Simulation summary

Formula	Space group	Case	Method	Remark	Result
ordered CuGaTe0.5Se1.5	C2	CB electrons	r2SCAN + SOC	The undoped crystal's own electrons and holes change the coefficient by 10 μV/K or more up to 10¹⁸ per cm³ at 900 K, and the second set's often at heavier doping and lower temperature too. Those values hang on the gap, and on giving electrons and holes the same relaxation time. r2SCAN usually makes a gap too narrow. HSE06 gives these bands a gap of 1.22 eV	Seebeck coefficient (1e+18 cm⁻³ doping, 600 K) -271 μV/K; Seebeck coefficient (1e+19 cm⁻³ doping, 600 K) -115 μV/K; Seebeck coefficient (1e+20 cm⁻³ doping, 600 K) -55 μV/K
AlWO4	Cmmm	-	r2SCAN+U	without LO-TO splitting	maximum zone-center phonon frequency (no LO-TO splitting) 876 cm⁻¹